cubic MgScIrNi (F-43m), Fe replacing Ir, 1 of 8 replaced; r2SCAN+rVV10; energy of substitution 2.78 eV
alpha-GeTe, Ag replacing Ge, 1 of 16 replaced; DFT-PBEsol; energy of substitution 0.26 eV
orthorhombic Ti2Pt3Ni3 (Pmmm), Hf replacing Ti, 1 of 8 replaced; PET-OMat-S (machine-learned potential); energy of substitution -0.43 eV
Ruddlesden-Popper Ba2SnO4 (I4/mmm), Ru replacing Sn, 1 of 5 replaced; DFT-PBEsol; energy of substitution 2.57 eV
Sn3GeSi2N8 (R3m), As substituting for N (next to 2 Si and 2 Sn), 1 in 16; DFT-r2SCAN; energy of substitution 3.18 eV
NiAs-type ScTe (P63/mmc), Nb replacing Sc, 1 of 24 replaced; DFT-PBEsol; energy of substitution 2.25 eV
tetragonal PdSe (P42/m), Y replacing Pd (site 1 of 3), 1 of 16 replaced; PET-OMAD-S (machine-learned potential); energy of substitution -3.11 eV
orthorhombic La2Au3AgAl4 (C222), Pb replacing Al (site 2 of 3), 1 of 12 replaced; optB86b-vdW (remark: doubtful: it includes the strain energy of another functional's geometry); energy of substitution 1.14 eV
triclinic HfZr2Se2Te4 (P1), I replacing Te (site 1 of 4), 1 of 16 replaced; DFT-r2SCAN (remark: doubtful: it includes the strain energy of another functional's geometry); energy of substitution -0.24 eV
rocksalt ScS (Fm-3m), Ba replacing Sc, 1 of 16 replaced; DFT-PBEsol; energy of substitution 1.69 eV
tetragonal Pt3Se4 (I41/amd), Ni replacing Pt (6-fold site), 1 of 12 replaced; DFT-r2SCAN (remark: doubtful: it includes the strain energy of another functional's geometry); energy of substitution 0.07 eV
Ba2Pt4Ga3Sb (C222), La substituting for Ba, 1 in 6; DFT-r2SCAN; energy of substitution -0.81 eV
In2Al3P2As3 (Cm), Si substituting for P (next to 4 Al), 1 in 6; LAK (remark: doubtful: it includes the strain energy of another functional's geometry); energy of substitution 2.39 eV
rhombohedral Ti4W4C5 (R3m), O replacing C (site 2 of 3), 1 of 10 replaced; DFT (LDA) (remark: doubtful: it includes the strain energy of another functional's geometry); energy of substitution -2.64 eV
rhombohedral Sc2GeSe4 (R3m), Br replacing Se (site 1 of 4), 1 of 16 replaced; r2SCAN+rVV10; energy of substitution -0.12 eV
MoPt2Cu (P4/mmm), Re substituting for Mo, 1 in 8; DFT-HSE06; energy of substitution 0.29 eV